Computed values

Cd$_2$SSe (P$\bar{4}$m2, no. 115), neutral Se monovacancy (V$_{\mathrm{Se}}$), referenced to the elemental phases, 32 atoms per supercell, biaxial ε$_∥$ = +1.5% in (001) by GGA-PBEsol -> E$_{form}$ 2.78 eV